Compound & Symmetry & System & Functional & Result \\
\hline
Ge2 Ni1 Y1 & No. 63 & (100)-oriented surface, 6.1 Å slab & hybrid DFT (HSE06) & density of states within about 0.2 eV of the Fermi level 0.625 states/eV per atom \\
Ni4 Rh3 & - & film, in (001) orientation,, approx. thickness: 12 Å, orientation: {100} (parent cubic basis), substitution: Ir for outermost Rh & PBEsol+DMFT & calculated band gap 0.0 eV \\
B1 Co1 Cr1 & No. 69 & neutral boron vacancy (V$_\text{B}$), 36 atoms/cell & PBEsol+DMFT & largest lasting moment of a d shell in the paramagnet 0.328 μB; largest instantaneous moment of a d shell 1.940 μB \\
C1 Ge3 & No. 44 & - & DFT (r2SCAN) & volume 17 Å³/atom \\